Computed values

[DFT-PBEsol] CuIn2Sn2 (C2/c), (110) surface, 11.2 Å film: surface energy = 0.59 J/m2
[DFT-PBEsol] tetragonal ZrV2B2 (100) (I4/mmm), t_film = 5.1 Å: surface energy = 3.40 J/m2